DFT results

Formula & Space group & Case & Method & Atomic volume [Å^3/atom] \\
\hline
YFe2N6 & P6/mmm & - & PBEsol & 9.4 \\
Y2NbVO8 & I-4m2 & -0.5% biaxial strain in the (110) plane & PET-OMAD-S (machine-learned potential) & 13.7 \\
tetragonal BeAu$_2$F$_4$ & I$\bar{4}$2m, No. 121 & - & SevenNet-0 (machine-learned potential) & 14.7 \\
Ba2BO3Br & P321 & - & HSE06 & 25.4 \\